Computed values

With LDA on r²SCAN+rVV10 geometries, we obtain for (001)-oriented polar orthorhombic ZrO2 (space group Pca2_1) between short-circuited (110)-oriented tungsten electrodes (8 cation planes thick, bcc W strained to fit the film, abrupt single-domain model, polarization counted from cubic fluorite, with 1/2 O added and 1/2 H added for each outermost cation at its top interface, polarized away from the top interface) (remark: not checked against measurements) an out-of-plane electric field in the film (negative if it opposes the polarization) of 2.4 MV/cm. With TASK on r²SCAN+rVV10 geometries, we obtain for a wurtzite AlN(0001) thin-film capacitor with its top and bottom Pt(111) electrodes shorted together (8 cation planes thick, fcc Pt strained to fit the film, abrupt single-domain model, with 2/3 N added for each outermost cation at its top interface, polarized toward the top interface) (remark: not checked against measurements; an electrode reconstructed) an out-of-plane electric field in the film (negative if it opposes the polarization) of -1.5 MV/cm.